DFT results

CrPd3Au [C2/c], spins alternating (001) planes; GGA-PBEsol; net magnetic moment μ 0.00 Bohr magnetons per atom
UCoSb2 [P4/nmm, tetragonal]; LDA (remark: not the ground state); net magnetic moment μ 0.38 Bohr magnetons per atom
Eu2Co3RuSi4 [C222, orthorhombic], +1% uniaxial strain along [010]; r²SCAN; net magnetic moment μ 1.37 Bohr magnetons per atom
C14H22CuN4 [P-1, triclinic]; M06-SX; net magnetic moment μ 0.02 Bohr magnetons per atom
UNi2Ge2 [I4/mmm]; PBEsol+SOC; net magnetic moment μ 0.00 Bohr magnetons per atom
Cu2MnI4 [Fmm2, orthorhombic], on the lattice of Cu2CoI4; r²SCAN; net magnetic moment μ 0.00 Bohr magnetons per atom
PuAu5 [P6/mmm, hexagonal]; GGA-PBEsol; net magnetic moment μ 0.96 Bohr magnetons per atom
V2MoTe6 [P-1, triclinic]; r²SCAN+rVV10 (remark: doubtful); net magnetic moment μ 0.19 Bohr magnetons per atom
Pd6NiAu [P4/mmm, tetragonal], spins alternating (001) planes; r²SCAN (remark: doubtful); net magnetic moment μ 0.00 Bohr magnetons per atom
CaMnPH [P63mc], on the lattice of CaCdPH; GGA-PBEsol; net magnetic moment μ 1.18 Bohr magnetons per atom
Li4CoN2 [Immm, orthorhombic]; GGA-PBEsol; net magnetic moment μ 0.20 Bohr magnetons per atom
FeCo3Ni4 [Immm, orthorhombic]; r²SCAN; net magnetic moment μ 1.38 Bohr magnetons per atom
Ta2Ag9Ni [P4/mmm, tetragonal]; HSE; net magnetic moment μ 0.38 Bohr magnetons per atom
Sc3HfCo4 [Pmmm], -0.75% biaxial strain in the (001) plane; GGA-PBEsol; net magnetic moment μ 0.15 Bohr magnetons per atom
Ir2CoPdSi2 [P3m1, trigonal], -1% biaxial strain in the (0001) plane; optB88-vdW; net magnetic moment μ 0.13 Bohr magnetons per atom
Rb2CoF6 [Fm-3m, cubic]; GGA-PBEsol; net magnetic moment μ 0.11 Bohr magnetons per atom